Computed values

Compound & Space group & Case & Functional & Remark & Result \\
\hline
a regular As-As bond near the interface of Al2O3 on As-terminated In0.5Ga0.5As(001) & - & 1.2 Å into the In0.5Ga0.5As from interface 2, the lower As-terminated (001) face of In0.5Ga0.5As against Al2O3, at a site bonded to 1 Al + 1 As + 1 Ga + 1 In & HSE & one site in one model & total spin moment in charge state 0 0.00 μB; shortest As···As separation across the vacancy, charge state 0 2.47 Å \\
gallium monophosphide & - & point defect Co$_\text{Ga}$, in its lowest form at each charge & HSE & not checked against measurements & formation energy change ΔE$_{form}$ at the VBM for defect charge -1 and a -1.5% hydrostatic change in cell volume -20 meV; formation energy change ΔE$_{form}$ at the VBM for defect charge -1 and a +1.5% hydrostatic change in cell volume 18 meV; formation energy relative to the unstrained crystal at -2% biaxial strain in the (001) plane, most stable orientation, defect charge -1, Fermi energy at the valence band edge -121 meV; formation energy relative to the unstrained crystal at +2% biaxial strain in the (001) plane, most stable orientation, defect charge -1, Fermi energy at the valence band edge -116 meV; strain-induced shift in formation energy for the lowest-energy defect orientation, uniaxial stress along [110], -1% strain, q = -1, E$_F$ = E$_{VBM}$ -68 meV; strain-induced shift in formation energy for the lowest-energy defect orientation, uniaxial stress along [110], +1% strain, q = -1, E$_F$ = E$_{VBM}$ -28 meV \\
aqueous-phase oxidation by the HO$_2$⁻ anion of the Si–H bond in SiGe modeled as a Si(GeH$_3$)$_2$(SiH$_3$)–H cluster & - & 3 further explicit waters, etchant at 1 mol/L, multistep oxidation & ωB97M-V/SMD//B3LYP-D4 & this method missed its lab check; probably too high, as this functional overestimates saddles with a long O-O bond & overall free-energy barrier ΔG‡ (25 °C, largest climb from the reactants or any earlier minimum) 96.0 kJ mol⁻¹; log10 of the per-bond transition state theory rate in s⁻¹ at 25 °C in 1 M etchant -4.0; log_10 of the per-bond second-order Eyring rate constant (M⁻¹ s⁻¹) at 25 °C in the dilute limit -4.0 \\
a-SiO$_2$ (4.1 F/nm²) & - & surface Si atom (bonded to 2 F and 2 O; 1.5 Å below the surface's top heavy atom) & r²SCAN+rVV10 & one small patch, and a learned potential made the glass; the surface is metastable, as it has a lower form & length of the shortest silicon–fluorine bond 1.56 Å; longest Si-F bond distance 1.58 Å; length of the shortest silicon–oxygen bond 1.60 Å; longest Si-O bond distance 1.61 Å \\
reaction NiCl2* + Si* → NiCl* + SiCl* on Ni/Si-terminated NiSi(111) & - & - & rev-vdW-DF2 & - & d$_{TS}$(Ni-Cl), breaking bond 2.59 Å; length of the forming Cl-Si bond in the transition state 2.42 Å; ν$_{imag}$ of the transition state (magnitude, slab frozen) 126 1/cm; total net Bader charge of the adsorbed species in the TS geometry -1.00 e; E$_{ZPE}$(TS) − E$_{ZPE}$(IS) -0.02 eV \\
β-Ga2O3 & C2/m & F on O's site next to a vacancy of Ga, charge -2, on the Ga site with 4 O at 1.84 to 1.87 Å, the Ga site with 4 O at 1.84 to 1.87 Å, the Ga site with 4 O at 1.84 to 1.87 Å and the O site with 3 Ga at 1.84 to 1.94 Å & r²SCAN & such values missed their lab check, which had only other elements & Ga 2p initial-state CLS (binding-energy scale, perfect-crystal reference) of one atom at a distance of 0.9 Å from the defect centre -0.85 eV; Ga 2p initial-state CLS (binding-energy scale, perfect-crystal reference) of one atom at a distance of 2.5 Å from the defect centre -1.16 eV; Ga 2p initial-state CLS (binding-energy scale, perfect-crystal reference) of one atom at a distance of 5.4 Å from the defect centre -0.18 eV; Ga 2p initial-state CLS (binding-energy scale, perfect-crystal reference) of one atom at a distance of 5.5 Å from the defect centre -0.20 eV \\
HCl adsorbed on the Si-terminated Mo$_5$Si$_3$(110) surface & - & - & optB88-vdW//rev-vdW-DF2 & the same calculation in rev-vdW-DF2 missed its lab check & adsorbate binding energy (negative = attractive) -0.28 eV \\
Ge–Ge bond rupture on HF$_2$⁻ attack in aqueous medium (germanium represented by the cluster Ge(GeH$_3$)F$_2$–GeH$_3$) & - & 3 further explicit waters, etchant at 1 mol/L, associative path & ωB97M-V/SMD//B3LYP-D4 & this method missed its lab check; the vibrations don't confirm a saddle & electronic energy of the second transition state relative to the separated reactants (Ge-F forms, Ge-Ge breaks and H transfer) 73.5 kJ/mol \\
the gas-phase dissociation RuFCl3 → RuCl3 + F & - & - & B2GP-PLYP-D3(BJ)//ωB97X-D3(BJ) & not checked against measurements; a ground state's spin is unsure & bond dissociation energy at 0 K 3.29 eV \\
nickel monoaluminide & Pm$\bar{3}$m & under a constant hydrostatic tension of 2 GPa, in tension along [111], other stresses relaxed, stress and strain counted from the hydrostatic state & r²SCAN & past the first instability in r2SCAN & length of the most stretched Ni–Al bond at 12.5% tensile strain 2.798 Å; length of the most stretched Ni–Al bond at 15% tensile strain 2.860 Å; length of the most stretched Ni–Al bond at 17.5% tensile strain 2.922 Å; length of the most stretched Ni–Al bond at 20% tensile strain 2.984 Å; length of the most stretched Ni–Al bond at 22.5% tensile strain 3.046 Å; length of the most stretched Ni–Al bond at 25% tensile strain 3.108 Å \\
2H polytype of WSe$_2$ (P63/mmc) with tantalum replacing 12.5% of the tungsten (2.0×10²¹ dopant atoms per cm³) & - & bulk layered crystal, periodic array of neutral dopants, at the undoped r2SCAN+rVV10 lattice, no spin-orbit coupling & TASK on r²SCAN+rVV10 geometries & not checked against measurements & projection of the CBM state onto Ta 1.7 %; conduction band edge spin splitting (minority minus majority) 0.012 eV \\
cleavage of the Si–O bond by aqueous H$_2$F$_3$⁻ in the Si(OH)$_2$F-OSi(OH)$_3$ cluster model of SiO$_2$ & - & 3 further explicit waters, etchant at 1 mol/L, associative path & ωB97M-V/SMD//B3LYP-D4 & this method missed its lab check; the change with temperature is unreliable & overall free-energy barrier ΔG‡ (80 °C, largest climb from the reactants or any earlier minimum) 32.9 kJ mol⁻¹; log10 of the per-bond transition state theory rate in s⁻¹ at 80 °C in 1 M etchant 8.0 \\
layer-ordered Si-doped m-HfO$_2$ (P21/c, 12.5% of cations, consecutive cation planes filled in turn normal to the polar phase's a direction) & - & stress-free, Hf28Si4O64 cell & DFT-LDA & not checked against measurements & tr(ε$_∞$)/3 4.83 \\
sapphire (aluminum(III) oxide) & - & F$_\text{O}$-F$_\text{O}$ pair, charge -2, atom: F with 3 Al at 1.78 to 2.16 Å, 1 F at 2.13 Å and 1 O at 2.27 Å, part of the defect & r²SCAN & the vacancy's electrons may be shared out unevenly & ground-state q$_{Bader}$(F) -0.94 e \\
perovskite-phase CdZrO$_3$ & - & stress-free, space group R3c, pseudocubic axes a ≤ b ≤ c & DFT-LDA & not checked against measurements & average Zr polar off-centering along a 0.106 Å; mean polar off-centring of zirconium along the b axis 0.106 Å; average Zr polar off-centering along c 0.105 Å; polarization estimated from nominal ionic charges 47.1 μC cm⁻² \\
zinc blende Zn0.67Mg0.33O with uncompensated vacancies on 6.25% of the O sites & - & stress-free, one quasi-random Zn32Mg16O45 cell & GGA-PBEsol & not checked against measurements & lattice parameter a 4.510 Å \\